Q: What does harmonic transition-state theory on RPBE//rev-vdW-DF2 give for the elementary step AlCl3* → AlCl2* + Cl* on NiAl(110) (Al/Ni termination, CO precoverage 8.5 nm⁻²) (slab area 0.94 × 10⁻¹⁴ cm² per cell) (remark: the barrier may be too high, as the path starts above the reactants' lowest state; the saddle has no imaginary mode on a rigid slab; may be too fast, as any rise to the separated fragments isn't counted; the reactant is unbound in this method, so this means little)?
A: The log10 k_fwd (s⁻¹) at 200 °C is 4.9, the log10 k_fwd (s⁻¹) at 300 °C is 6.1 and the log10 k_fwd (s⁻¹) at 400 °C is 7.0.

Q: What does r2SCAN+rVV10 give for a surface Ir atom (bonded to 9 Ir, and to Cl of the adsorbate; 1.2 Å below the adsorbate-free surface's top heavy atom; one of 3 alike) beside reacted SiMe2Cl2 (split into C2H6ClSi (on Ir and O) and Cl (on Ir)) on 0.25 ML O(fcc)/Ir(111)-(2×2) (adsorbate coverage of 0.98 per nm²) (remark: other products may be lower)?
A: The minimum bond distance r_min(Ir–Ir) is 2.67 angstrom, the maximum bond distance r_max(Ir–Ir) is 2.75 angstrom and the distance from surface Ir to the bonded Cl atom of the adsorbate is 2.48 angstrom.

Q: What does HSE06-D3(BJ)//r2SCAN+rVV10 give for the etch step *HfF3 + HF(g) → *HfF3-F + H (on 1 OH), where F is shared with Hf (HF splitting its H-F bond; once the site has reacted with 3 HF) on bare monoclinic HfO2(001) (1.06 nm² cell) (remark: not checked against measurements; the surface is metastable, as it has a lower form)?
A: The adsorption energy of the reactant in the initial state, negative when bound is -0.63 eV and the ΔE_rxn (separated reactants → product) is -1.32 eV.

Q: What does HSE06 on r2SCAN geometries give for an O atom (bonded to 1 In, 2 Ga and 1 Zn; 3.49 Å from the defect) at interstitial H (charge -1; as H on metal; nearest metals Ga at 1.7 Å, Zn at 1.8 Å, Zn at 2.3 Å, Ga at 2.4 Å and Ga at 3.5 Å) in amorphous InGaZnO_x (In/Ga/Zn molar ratio 1/1/2) (remark: such values missed their lab check; a learned potential made the glass; usually not the lowest form at this charge; the sign means little, as η is near 1)?
A: The ¹⁷O quadrupolar coupling constant C_Q is -2.08 MHz.